First-principles data

[HSE] GaAlAsSb in P3m1: theoretical direct band gap = 0.369 eV, hole effective mass m_h* harmonically averaged over directions = 0.173 m0